PBEsol ΔSCF on r²SCAN+rVV10 geometries run on a-HfO₂ (6.7 F/nm²), Cl atom (bonded to B, and to Hf of the surface; Cl-B 1.87 Å, Cl-surface Hf 3.00 Å) of intact adsorbed BCl3, surface coverage 0.84 nm⁻² (remark: not checked against measurements; one small patch, and a learned potential made the glass; the surface is metastable, as it has a lower form) finished: core-level Cl 2p3/2 binding-energy shift (relative to Cl bonded to B in gaseous BCl3) = -2.06 eV
HSE06 on r²SCAN+rVV10 geometries run on monoclinic HfO₂, space group P21/c, with Ca on 3.12% and Nb on 6.25% of cation sites, σ = 0, single SQS configuration, Hf₂₉Nb₂CaO₆₄ (remark: not checked against measurements) finished: theoretical band gap (counting any defect levels) = 4.57 eV
ωB97X-D3(BJ) run on the product complex of the gas-phase ligand exchange TaH2(CH3O)3 + AlH3 → TaH3(CH3O)2 + AlH2(CH3O), singlet finished: Ta-O distance (bond that the reaction breaks) = 2.17 Å, Ta-O Mayer bond order (bond that the reaction breaks) = 0.42, Al-H distance (bond that the reaction breaks) = 3.60 Å, Al-H Mayer bond order (bond that the reaction breaks) = 0.00, Ta-H distance (bond that the reaction forms) = 1.76 Å, Ta-H Mayer bond order (bond that the reaction forms) = 1.00
r²SCAN+rVV10 run on pristine (110) facet of rutile-phase SnO₂, etch step *OH + *OH → *O + H2O(g) (H2O forming from OH and a neighbouring OH; once the site has reacted with 2 HBr), computational cell spanning 1.29 nm² in the surface plane (remark: sensitive to the slab's thickness; charges from the smooth valence density) finished: Bader charge of the reacting H atom at the transition state = 0.63 e